With rev-vdW-DF2, we obtain for an ordered monolayer of the aminosilane C12H29NSi (O-H* + R-SiMe2(NMe2) → O-SiMe2R* + HNMe2, R = octyl) on hydroxylated α-Al2O3(0001), with 15.3 bridging OH per nm² (2.04 molecules per nm², 2 per cell) a no. of gauche bonds in tails of 0 per cell, an average number of bonds anchoring the adsorbate to the surface of 1 per molecule and an average Si–O bond length (molecule–surface) of 1.69 Å. Calculations on an ordered monolayer of the phosphonic acid C8H19O3P (R-PO(OH)2 → RPO3H* + ½ H2, R = octyl) on bare Cu(100) (4.51 molecules per nm², 2 per cell) with rev-vdW-DF2 yield a no. of gauche bonds in tails of 0 per cell, an average number of bonds anchoring the adsorbate to the surface of 2.5 per molecule and an average O–Cu bond length (molecule–surface) of 2.05 Å. With rev-vdW-DF2, we obtain for an ordered monolayer of the carboxylic acid C12H24O3 (R-COOH → RCOO* + ½ H2, R = 11-hydroxyundecyl) on (110) face of bare molybdenum (3.58 × 10¹⁴ molecules/cm², 1 per cell) (remark: a carboxylate has bent over, and binds through its carbon too) a no. of gauche bonds in tails of 0 per cell, an average number of bonds anchoring the adsorbate to the surface of 6 per molecule, an average O–Mo bond length (molecule–surface) of 2.17 Å and an average C–Mo bond length (molecule–surface) of 2.40 Å.